At the TM level, Hf₃Pb (space group P6₃/mmc) shows a DOS near EF (about ±0.4 eV) of 0.863 states/eV per atom.
According to DFT-r2SCAN, Ti₂TaCo₃ (space group P4/mmm) has a DOS near EF (about ±0.2 eV) of 0.871 states/eV per atom.
At the HSEsol level, the (11-20) surface of V4N2PAs (space group P-6m2) (6.0 Å film) shows a work function φ of 4.69 eV.
At the DFT (LDA) level, Y₄Au₃Zn (110) (space group P4/mmm) (12.6 Å film) shows a work function φ of 3.64 eV.
At the DFT-HSE06 level, RhCo₄Al₅ (101) (space group P4/mmm) (11.2 Å film) (remark: doubtful: it includes the strain energy of another functional's geometry) shows a surface energy of 1.78 J m⁻².
At the MGGAC level, Hf₂S₃Se (space group P2₁/m) shows a mh* (harmonic average over directions) of 0.372 m₀.
At the MACE-MPA-0 (machine-learned potential) level, P replacing As in Pt₅NiAs (space group Pmmm) (1 in 4) shows a ΔE_sub of -0.62 eV.
According to PBEsol+DMFT, Ca₃Cu₂Mn₂As₄ (space group P-3m1) has a largest screened d-shell local moment in the paramagnetic phase of 3.913 μB and a largest instantaneous d-shell magnetic moment of 4.011 μB.
According to DFT-r2SCAN, the (110) surface of Ge3Si (space group I-42d) (7.9 Å film, hydrogen-capped) has an electron affinity of 3.15 eV.
At the rev-vdW-DF2 level, the (110) surface of Mg2ZnN2 (space group I4/mmm) (13.3 Å film) (remark: doubtful: it includes the strain energy of another functional's geometry) shows a surface energy of 0.79 J m⁻².
At the DFT-r2SCAN level, P replacing S in Pb₆S₂Se₃Te (space group C2/m) (12.5% P) shows a calculated largest gap near EF of 0.538 eV and a calculated gap between the highest occupied and lowest unoccupied levels of 0.000 eV.
According to TPSSh, HfZrS₄ (space group P2/m) (remark: doubtful: it includes the strain energy of another functional's geometry) has an E_mix (ref. HfS₂ and ZrS₂, both R-3m) of 0.774 meV/atom.